First-principles data

With PET-OMat-S (machine-learned potential), we obtain for cubic TaMn4Os (F-43m) a shear modulus (Hill average) of 100.3 GPa, a Young's modulus (Hill average) of 267.1 GPa, an elastic constant C11 of 378.9 GPa, an elastic constant C12 of 205.7 GPa, an elastic constant C44 of 110.7 GPa and a Poisson's ratio (Hill average) of 0.331. Calculations on BaSrF4 (P4/mmm) with SevenNet-l3i5 (machine-learned potential) yield a shear modulus (Hill average) of 28.79 GPa, a Young's modulus (Hill average) of 74.93 GPa, an elastic constant C11 of 99.03 GPa, an elastic constant C12 of 43.70 GPa, an elastic constant C13 of 42.86 GPa and an elastic constant C33 of 109.0 GPa. With PET-MAD-S 1.6 (machine-learned potential), we obtain for Ga2Al2PBi3 (R3m) a shear modulus (Hill average) of 25.78 GPa, a Young's modulus (Hill average) of 65.50 GPa, an elastic constant C11 of 82.99 GPa, an elastic constant C12 of 30.38 GPa, an elastic constant C13 of 25.31 GPa and an elastic constant C33 of 100.3 GPa. With PET-OMat-S (machine-learned potential), we obtain for Na4Ag2PSb (Amm2) a shear modulus (Hill average) of 13.67 GPa, a Young's modulus (Hill average) of 34.93 GPa, a Poisson's ratio (Hill average) of 0.278, a longitudinal speed of sound in a polycrystal of 3.380 km/s, a transverse speed of sound in a polycrystal of 1.875 km/s and an elastic Debye temperature of 213.8 K. Calculations on trigonal InAlSb2 (P3m1) with GGA-PBEsol yield a shear modulus (Hill average) of 24.15 GPa, a Young's modulus (Hill average) of 62.01 GPa, an elastic constant C11 of 83.09 GPa, an elastic constant C12 of 33.55 GPa and an elastic constant C13 of 24.86 GPa. With PET-MAD-S 1.6 (machine-learned potential), we obtain for Zr4N3 (I4/mmm) a shear modulus (Hill average) of 123.9 GPa, a Young's modulus (Hill average) of 305.4 GPa, an elastic constant C11 of 394.1 GPa, an elastic constant C12 of 80.27 GPa, an elastic constant C13 of 94.85 GPa and an elastic constant C33 of 382.3 GPa. Calculations on cubic BaSrMgMoO6 (F-43m) with PET-MAD-S 1.6 (machine-learned potential) yield a shear modulus (Hill average) of 83.81 GPa, a Young's modulus (Hill average) of 207.5 GPa, an elastic constant C11 of 230.4 GPa, an elastic constant C12 of 82.90 GPa, an elastic constant C44 of 91.27 GPa and a Poisson's ratio (Hill average) of 0.238. With PET-OMat-S (machine-learned potential), we obtain for tetragonal TiZr2Zn3 (P4/mmm) a shear modulus (Hill average) of 42.90 GPa, a Young's modulus (Hill average) of 113.4 GPa, an elastic constant C11 of 130.3 GPa, an elastic constant C12 of 94.65 GPa, an elastic constant C13 of 93.23 GPa and an elastic constant C33 of 134.1 GPa.